Computed values

Task: estimate the r2SCAN meta-GGA result for the (010) facet of monoclinic Ca2NiSn2 (C2/m, #12) (outermost layer Ca2NiSn2, subsurface Ca2NiSn2).
Answer: mean of the two principal surface stresses (tension positive) 0.6 N/m

Q: What does r²SCAN+rVV10 give for the (001) facet of monoclinic ordered CdSnAs1.5P0.5 (C2, #5) (outermost layer a half-occupied layer of As, subsurface Cd)?
A: The mean of the two principal surface stresses (tension positive) is 1.4 N/m.

Q: What does r2SCAN meta-GGA give for the (105) surface of SmCuP2 (I4/mmm) (ending in half a plane of P over Cu)?
A: The mean of the two principal surface stresses (tension positive) is 0.4 N/m.

Q: What does r2SCAN meta-GGA give for the (010) facet of monoclinic Y2Ti3Si4 (P21/c, #14) (outermost layer YTi, subsurface Si)?
A: The mean of the two principal surface stresses (tension positive) is 1.0 N/m.

Task: estimate the r2SCAN meta-GGA result for the (001) facet of orthorhombic Rh3Si4 (Pnma, #62) (outermost layer Si, subsurface Rh (out of RhSi), a half-occupied layer of Rh, Si, Si, Si (out of RhSi), Rh and Si).
Answer: mean of the two principal surface stresses (tension positive) 0.2 N/m

Task: estimate the r2SCAN meta-GGA result for the (010) surface of Yb2(C2O4)(HPO3)2·4H2O (P-1) (ending in H over O, O, H, H and P).
Answer: mean of the two principal surface stresses (tension positive) 0.9 N/m

Q: What does r2SCAN meta-GGA give for the (101) surface of KRh2P2 (I4/mmm) (ending in P over Rh)?
A: The mean of the two principal surface stresses (tension positive) is 0.3 N/m.

Q: What does r²SCAN+U give for the (10-11) facet of rhombohedral TiNb3O6 (R-3, #148) (outermost layer O, subsurface O and Nb)?
A: The mean of the two principal surface stresses (tension positive) is -0.2 N/m.

Q: What does r2SCAN meta-GGA give for the (110) facet of tetragonal Pt3Ga (I4/mcm, #140) (outermost layer a half-occupied layer of Pt, subsurface Pt)?
A: The mean of the two principal surface stresses (tension positive) is 1.2 N/m.

Task: estimate the r2SCAN meta-GGA result for the (110) facet of cubic Gd4MgRh (F-43m, #216) (outermost layer Mg, subsurface Rh, 5 Gd and Gd6Mg2Rh2).
Answer: mean of the two principal surface stresses (tension positive) 0.6 N/m

Task: estimate the r²SCAN+rVV10 result for the (010) facet of monoclinic Sr2PdSb2 (C2/m, #12) (outermost layer Sr2PdSb2, subsurface Sr2PdSb2).
Answer: mean of the two principal surface stresses (tension positive) 0.1 N/m

Q: What does r2SCAN meta-GGA give for the (10-10) facet of hexagonal NdZnSn (P63/mmc, #194) (outermost layer 0.5 Nd (out of 2 Nd), subsurface Zn (out of ZnSn), Sn (out of ZnSn), 1.5 Nd (out of 2 Nd) and ZnSn)?
A: The mean of the two principal surface stresses (tension positive) is 0.8 N/m.

Task: estimate the r2SCAN meta-GGA result for the (010) facet of triclinic Fe3Al2Si3 (P-1, #2) (outermost layer Si, subsurface Al).
Answer: mean of the two principal surface stresses (tension positive) 2.6 N/m

Task: estimate the r2SCAN meta-GGA result for the (10-11) facet of hcp cobalt (outermost layer Co, subsurface Co).
Answer: mean of the two principal surface stresses (tension positive) 1.8 N/m

Task: estimate the r2SCAN meta-GGA result for the (100) facet of orthorhombic VNiGe (Pnma, #62) (outermost layer V, subsurface Ni).
Answer: mean of the two principal surface stresses (tension positive) -4.1 N/m

Task: estimate the r2SCAN meta-GGA result for the (100) facet of monoclinic Nb2Cr2C3 (C2/m, #12) (outermost layer a half-occupied layer of C, subsurface Nb).
Answer: mean of the two principal surface stresses (tension positive) -0.1 N/m